Simulation summary

Task: estimate the r²SCAN+U result for rhombohedral NpPuO4 (neptunium plutonium oxide) in R-3m.
Answer: enthalpy of formation -3.64 eV/atom

Task: estimate the r²SCAN result for orthorhombic Ca-Y-Al compound CaY3Al2 in Pmma.
Answer: enthalpy of formation -0.30 eV/atom

Task: estimate the r²SCAN result for Na4Sc3NpS8 in R-3m.
Answer: enthalpy of formation -1.98 eV/atom

Task: estimate the r²SCAN result for hexagonal ordered HfSb0.5As0.5 in P63/mmc.
Answer: enthalpy of formation -0.92 eV/atom

Q: What does r²SCAN give for PtZnAl2 in Cmcm?
A: The enthalpy of formation is -0.60 eV/atom.

Q: What does r²SCAN give for Hf2Ru3Al in P4/mmm?
A: The enthalpy of formation is -0.82 eV/atom.

Task: estimate the r²SCAN result for monoclinic FeRuTe4 (iron ruthenium telluride) in P2/m.
Answer: enthalpy of formation -0.22 eV/atom

Q: What does r²SCAN give for tetragonal Cu5ZnSb (copper zinc antimonide) in P4/mmm?
A: The enthalpy of formation is 0.05 eV/atom.

Q: What does r²SCAN give for RbLa2NbO6 in C2/m?
A: The enthalpy of formation is -3.27 eV/atom.

Q: What does r²SCAN give for orthorhombic YGaSi (yttrium gallium silicide) in Imma?
A: The enthalpy of formation is -0.73 eV/atom.

Task: estimate the r²SCAN result for tetragonal La2Pd3AuP4 (lanthanum palladium gold phosphide) in P-4m2.
Answer: enthalpy of formation -0.98 eV/atom

Q: What does r²SCAN give for La2CdO2S2 in P42/nmc?
A: The enthalpy of formation is -2.68 eV/atom.